First-principles data

formula  symmetry  case  theory  remark  result
ZnTe  F-43m  in shear on (111) along [11-2], other stresses relaxed  r²SCAN  -  true shear stress (at 42% shear strain) 3.70 GPa; true shear stress (at 45.5% shear strain) 3.84 GPa; true shear stress (at 49% shear strain) 3.97 GPa; true shear stress (at 52.5% shear strain) 4.08 GPa; true shear stress (at 56% shear strain) 4.17 GPa; true shear stress (at 57.8% shear strain) 4.09 GPa
the 180° domain wall on (31-40) in wurtzite CuBr  -  an IDB* with a kink every 3½ cells, whose step moves those kinks  r²SCAN+rVV10  not checked against measurements; the cell's two walls may interact; the functionals may have ended in unlike forms of the wall  wall energy -14.7 mJ/m²